(010)-oriented Sr3Bi2O surface (Pbam, #55), slab: large | the study of adsorption in HSE06 (starting from r²SCAN's structures) (remark: at this coverage) | adsorption energy of H by HSE06: -0.57 eV
(11-20)-oriented PaPt2Al surface (P63/mmc, #194) | DFT (r2SCAN) | work function: 4.00 eV
Sc3SnN (Pm-3m, #221) | DFT (r2SCAN) | magnetic moment: 0.00 μB per atom
(10-11)-oriented Sc3Mg2Os surface (P-3m1, #164) | DFT (r2SCAN) | surface energy: 1.24 J/m²
Zr2N2Se (P63/mmc, #194) | hybrid DFT (HSE06) | computed least direct gap: 2.48 eV | computed band gap with spin-orbit coupling: 1.11 eV | density: 6.35 g/cm³ | energy above competing phases: -154 meV/atom
AgCd2GaS4 (Pmn21, #31) | the study of doping limits (r²SCAN, against HSE06's band edges) | n-type doping limit below the conduction-band bottom: 0.24 eV | p-type doping limit above the valence-band top: 0.70 eV
KNa2FeO3 (Pnma, #62), neutral O monovacancy (V_{O}) | r²SCAN+U | change of the net moment by a vacancy: 0.00 μB
CsSc2Br6 (C2/m) | r²SCAN+rVV10 | bulk modulus: 17 GPa
BiInO4 (P2/c, #13) | DFT (r2SCAN) | bulk modulus: 146 GPa
Cs2Se (caesium selenide) (Pnma, #62) | r²SCAN+rVV10 | density: 4.46 g/cm³ | energy above competing phases: -177 meV/atom | cohesive energy: 2.74 eV/atom; vs experiment: Cs2Se (phase not stated): density 4.39 g/cm³ (pycnometric), cohesive energy 2.85 eV per atom (heats of formation)
CaAg6Cd6 (Immm, #71) | r²SCAN+rVV10 | magnetic moment: 0.00 μB per atom
Fe6CoAl (R3m, #160) | DFT (r2SCAN) | magnetic moment: 2.12 μB per atom
Hf4N3 (R3m) | DFT (r2SCAN) | volume: 13.2 Å³ per atom
Dy4S3Br (P63/mmc) | DFT (r2SCAN) | density: 7.81 g/cm³ | energy above competing phases: 102 meV/atom | states at Fermi level: 0.43 per eV per atom
Co15Sn(CO3)16 (R-3), gap: HSE06, wavelength: 589, thickness: 500 | r²SCAN+U with independent particles and HSE06's gap | absorption coefficient at 589 nm: 0.00 per μm | limiting solar efficiency of a film 500 nm thick: 0.9 % | electronic permittivity by independent particles: 3.36 | Abbe number: 35.5
BaSnTeO6 (P312, #149) | DFT (r2SCAN) | density: 5.56 g/cm³ | energy above competing phases: -33 meV/atom | cohesive energy: 4.69 eV/atom
ordered Mg0.75Hg0.25Te (I-42m, #121) | DFT (r2SCAN) | electronic permittivity by r2SCAN: 6.15
KNa3Li12Si4O16 (I4/m, #87) | DD-r²SCANH | excess of the least direct gap over the band gap by DD-r2SCANH: 0.11 eV
CaCd15Se16 (Im-3m, #229) | B3LYP | computed band gap: 0.52 eV
PdAsS (P213), neutral As vacancy | r²SCAN with the RPA's correction | energy of a vacancy of As with the RPA's correction: 1.79 eV
(001)-oriented Ti3B2 surface (P4/mbm, #127) | DFT (PBEsol) | surface energy: 2.83 J/m²
Na2CrF4 (P21/c, #14) | hybrid DFT (HSE06) (remark: the magnetic order is undecided) | largest atomic moment: 3.11 μB | magnetisation: 0.51 T | lead of parallel spins over the best other order: 0.0 meV per magnetic atom
Th2Al3Si (P6/mmm, #191) | DFT (r2SCAN) | formation energy: -0.55 eV per atom
C15 HfW2 (Fd-3m) | RPBE (remark: −0.21 eV on another face) | adsorption energy of C by RPBE: 0.19 eV